We ran DFT-HSE06 on gold in an interstitial position in diamond cubic Si [Fd-3m] (charge 0, spin 1/2, about Td symmetry, nucleus: Si with 4 Si at 2.36 Å, 7.08 Å from the atom with the most spin, mean of 4 alike) (remark: this charge is never the stable one; probably depends on the cell's size; rough, as it's sensitive to the k-mesh; the isotropic part lacks core polarization) and found that its eigenvalue of A(²⁹Si) closest to zero is -4.64 MHz, its ²⁹Si principal hyperfine coupling constant (intermediate in magnitude) is -4.64 MHz and its largest-magnitude principal component of A(²⁹Si) is -4.70 MHz.

When a defect pair of oxygen in an interstitial position and silicon on the nitrogen site in beta-Si3N4 [P63/m] (charge 0, spin 1/2, on the N site with 3 Si at a mean 1.74 Å, about C1 symmetry, nucleus: Si with 4 N at 1.71 to 1.74 Å, 3.44 Å from the atom with the most spin) is calculated with DFT-HSE06 (remark: this charge is never the stable one; the isotropic part lacks core polarization), the eigenvalue of A(²⁹Si) closest to zero is -5.03 MHz, the ²⁹Si principal hyperfine coupling constant (intermediate in magnitude) is -5.27 MHz and the largest-magnitude principal component of A(²⁹Si) is -6.35 MHz.

We ran DFT-HSE06 on a defect pair of an oxygen self-interstitial and an oxygen self-interstitial in α-quartz SiO2 (charge +1, spin 1/2, about C2 symmetry, nucleus: Si with 4 O at 1.59 to 1.64 Å, 2.83 Å from the atom with the most spin, mean of 2 alike) (remark: the isotropic part lacks core polarization) and found that its eigenvalue of A(²⁹Si) closest to zero is -0.14 MHz, its ²⁹Si principal hyperfine coupling constant (intermediate in magnitude) is -0.22 MHz and its largest-magnitude principal component of A(²⁹Si) is -1.98 MHz.

We ran DFT-HSE06 on a defect pair of the silicon vacancy and carbon-site oxygen in 3C-SiC (3C polytype, charge 0, spin 1, about C3v symmetry, nucleus: Si with 4 C at 1.88 to 1.89 Å, 4.66 Å from the atom with the most spin, mean of 6 alike) (remark: the isotropic part lacks core polarization) and found that its eigenvalue of A(²⁹Si) closest to zero is -1.09 MHz, its ²⁹Si principal hyperfine coupling constant (intermediate in magnitude) is -1.17 MHz and its largest-magnitude principal component of A(²⁹Si) is -2.44 MHz.